Calculated properties

* low-density a-InGaZnO4 (ρ = 5.53 g/cm³), Zn atom (bonded to 4 O; to 5 O without the defect; 3.44 Å from the defect) at an O vacancy (charge 0; the missing O was bonded to 2 In and 1 Zn; nearest metals In at 1.6 Å, In at 1.9 Å, Zn at 3.4 Å, Zn at 3.4 Å and Zn at 3.5 Å): HSE06 on r2SCAN geometries (remark: such values missed their lab check; a learned potential made the glass) ⁶⁷Zn quadrupole coupling constant (C_Q) -24.4 MHz
* 3C-SiC (F-43m), Hf on Si's site, neutral: HSE06 (partly with r2SCAN force constants) + T-matrix and Boltzmann transport (remark: the same calculation in r2SCAN missed its lab check; from a small supercell, whose images affect the defect strongly) phonon thermal conductivity at 300 K and a defect density of 1 × 10¹⁷ cm⁻³ 534 W/m·K, κ_lat(300 K) at a defect concentration of 1×10¹⁸ cm⁻³ 498 W/m·K, lattice thermal conductivity (LTC) with 1 × 10^19 defects/cm^3 at T = 300 K 380 W/m·K, phonon thermal conductivity at 300 K and a defect density of 1 × 10²⁰ cm⁻³ 173 W/m·K
* amorphous In-Ga-Zn oxide (In:Ga:Zn = 3:1:2), O atom (neighbours Ga at 1.88 Å (which has 4 O), Ga at 1.89 Å (4 O), Ga at 1.90 Å (3 O); 3.1 Å from the defect) at an O vacancy (charge +1; the missing O was bonded to 2 In, 1 Ga and 1 Zn; nearest metals Ga at 1.8 Å, In at 2.2 Å, In at 2.6 Å, Zn at 2.7 Å and Ga at 3.7 Å): LAK on r2SCAN geometries (remark: not checked against measurements; a learned potential made the glass; it may ionize in a larger cell; this form is never the stable one in HSE06) ¹⁷O isotropic hyperfine coupling constant -68.3 MHz, ¹⁷O hyperfine coupling Axx (smallest-magnitude principal value) -58.7 MHz, oxygen-17 principal hyperfine parameter A of intermediate magnitude -58.9 MHz, ¹⁷O hyperfine tensor eigenvalue of greatest magnitude -87.5 MHz
* A-lanthana, Si interstitial (Si_{i}): r2SCAN with HSE06 band edges (remark: a further charge may be stable; a lower state may be missing) highest thermodynamically stable charge state 4 e, lowest stable defect charge state 0.00 e
* CH3C(CH)CH2(a) → CH3C(CH)CH(a) + H(a) on the Si-terminated (110) face of Mo3Si: RPBE//rev-vdW-DF2 (remark: not checked against measurements) reaction energy with each species adsorbed separately 0.01 eV
* vacant O site near the boundary between non-crystalline Al2O3 and non-crystalline In3GaZn2O8, a-In3GaZn2O8 side, 5.2 Å from interface 2, local coordination 2 In + 2 Zn: HSE (remark: one site in one model; this method missed its lab check) isotropic Zn-67 hyperfine coupling constant of the atom with the largest spin density, charge state +1 236.8 MHz
* silicon–oxygen bond rupture by the combined action of HF and H3PO4 in water for the Si(OSiH3)2(CH3)–OSiH3 cluster representing a low-k organosilicate, associative reaction path, 1 M etchant as a preformed complex, 3 added explicit waters: PBE0-D3(BJ)/SMD//B3LYP-D4 (remark: this method missed its lab check) ΔG‡ at 25 °C (maximum rise in G from the reactants or any prior minimum) 81.2 kJ/mol, decadic logarithm of the Eyring–Polanyi rate per bond in s⁻¹ at 25 °C with the pre-formed etchant complex at 1 mol dm⁻³ -1.4
* OH-terminated amorphous HfO2 (6.7 OH nm⁻²), reaction O-[C4H12NSi]* + HfI4 → O-HfI3* + [C4H12NSi]I at a full inhibitor layer of bis(dimethylamino)dimethylsilane (bound by SiMe2(NMe2)2 + H* → SiC4H12N* + C2H7N; 1.7 per nm²), less one molecule per cell,, in-plane cell area 1.19 nm², pressure of the gas 10 Pa: transition-state theory on rev-vdW-DF2//r2SCAN+rVV10 (remark: not checked against measurements; one patch of a glass that a learned potential made; with estimated vibrations) log10 k_fwd (k_fwd in s⁻¹, adsorbed reactant) at 250 °C -0.5
* p(2×2)-O/Ir(111) (0.25 ML, fcc hollow), intact adsorbed AlEt3, surface coverage 0.98 nm⁻²: r2SCAN on r2SCAN+rVV10 geometries (remark: at best metastable, as a reacted form is lower) Φ (with adsorbate) 4.94 eV
* tetragonal titanium trialuminide (#139), decohesion between adjacent (110) planes, D022 structure, cut between atomic planes 1.35 Å apart, with Al outermost on one side and Ti and Al on the other: r²SCAN areal density of broken bonds 51.9 per nm², constrained (uniaxial-strain) modulus M normal to the plane 292 GPa
* WZ-ZnO(10-10) (clean surface + 8.9 H_ads per nm²), reaction H(g) → H(surface), 1.34 nm² surface cell: rev-vdW-DF2//r2SCAN+rVV10 (remark: not checked against measurements) average ΔE of reaction over the coverage range from zero to the present coverage -2.70 eV
* polar orthorhombic ZrO2 with Ti substituting for 9.38% of the cations, cell and ions relaxed to zero stress, single Zr29Ti3O64 SQS cell, single-domain state, 1 along the long axis, 3 along P measured from the fluorite phase: r2SCAN+rVV10 clamped-ion piezoelectric coefficient e33 0.66 C m⁻², ionic contribution to the piezoelectric coefficient e33 -3.23 C m⁻², C33 (clamped-ion) 430 GPa